Relaxed structures from a DFT study of tricarbonyl(1,3-cyclohexadiene)ruthenium adsorbed on dried amorphous SiO2, with strained, exposed Si and 1.4 free OH per nm²

They can include metastable forms and reference structures, such as a clean host or a free molecule. Learned potentials proposed many of the starting structures, and made any amorphous part.

A slab (C9H16O61RuSi29), relaxed in r2SCAN+rVV10 with the first 34 atoms held:
116
Lattice="12.0481 0 0 -0.1842 12.0409 0 0 0 31" pbc="T T F"
H 6.495 8.504 5
H 1.397 2.37 5.221
H 5.891 4.253 5.189
H 11.44 11.547 5.236
O 0.269 11.591 5.618
O 0.771 2.226 5.933
O 8.161 3.645 6.092
H 10.633 4.226 6.212
Si 6.606 3.958 6.436
Si 6.571 8.685 6.449
Si 0.771 0.764 6.654
O 7.192 10.182 6.744
H 2.94 4.14 6.884
Si 9.444 3.98 7.027
O 5.941 2.668 7.147
O 7.549 7.546 7.092
O 5.076 8.57 7.086
O 2.237 0.405 7.21
O 6.488 5.182 7.481
O 9.145 0.083 7.704
O 11.695 0.874 7.784
O 9.067 5.368 7.81
O 3.884 10.753 7.875
O 9.703 2.679 7.951
Si 7.654 6.183 7.968
Si 7.948 10.878 8
Si 3.326 0.06 8.346
Si 10.2 1.178 8.301
Si 4.285 9.267 8.312
O 8.806 9.659 8.647
O 2.967 8.441 8.835
O 6.863 11.426 9.101
O 5.329 9.28 9.562
O 2.308 11.819 9.685
Si 2.987 4.293 8.357
O 3.068 5.885 8.525
Si 5.345 2.502 8.633
O 4.482 1.143 8.651
O 4.346 3.7 9.007
O 1.758 3.633 9.208
O 6.609 2.618 9.632
O 7.394 6.401 9.553
Si 2.86 7.041 9.606
O 10.456 1.073 9.87
O 1.406 6.796 10.283
Si 9.112 9.517 10.272
O 9.173 3.236 10.559
O 4.094 7.122 10.668
O 10.536 10.151 10.697
Si 7.072 11.615 10.684
Si 7.734 2.511 10.761
Si 1.377 3.32 10.767
O 9.015 7.989 10.784
O 8.118 0.931 10.895
Si 10.466 2.292 10.927
O 11.817 3.156 10.87
Si 7.737 7.004 11.017
Si 5.05 8.419 10.953
O 7.963 10.335 11.083
Si 2.028 0.292 11.161
O 2.095 1.931 11.238
O 6.45 7.865 11.52
O 0.307 11.914 11.478
O 5.791 11.907 11.644
O 1.792 4.624 11.68
Si 1.211 6.162 11.77
O 4.31 9.387 12.007
Si 11.337 10.75 11.98
O 8.058 5.886 12.146
O 7.184 2.986 12.175
O 10.25 1.582 12.343
O 2.818 11.635 12.257
O 11.752 6.109 12.363
O 0.239 9.558 12.53
O 1.95 7.3 12.694
Si 3.606 10.433 13.021
O 10.237 11.308 13.101
Si 9.32 0.515 13.207
Si 6.259 0.066 13.279
O 7.689 11.701 13.328
Si 1.2 8.58 13.407
Si 7.507 2.655 13.734
Si 8.258 5.7 13.767
H 0.224 1.118 13.94
O 2.474 9.551 13.867
O 4.846 11.167 13.866
O 6.237 1.572 13.972
Si 11.402 6.356 13.957
O 9.794 6.141 14.11
O 8.799 1.757 14.198
O 7.793 4.18 14.268
O 0.076 7.806 14.351
O 7.358 6.761 14.591
H 6.427 6.572 14.715
C 0.799 0.806 14.805
O 0.092 5.253 14.882
H 11.816 10.835 14.969
H 1.622 2.739 15.237
H 3.694 1.196 15.305
H 11.565 4.641 15.352
C 0.478 11.55 15.366
C 1.632 1.7 15.553
C 2.948 1.202 16.11
H 3.292 11.134 16.223
O 10.309 3.478 16.315
C 10.897 2.502 16.5
C 1.197 11.331 16.58
C 2.615 11.841 16.717
Ru 11.979 0.982 16.812
H 3.313 1.909 16.857
H 0.976 10.409 17.108
C 10.319 11.963 17.433
O 9.446 11.32 17.801
H 2.897 11.844 17.772
C 0.683 1.515 18.486
O 1.203 1.816 19.46
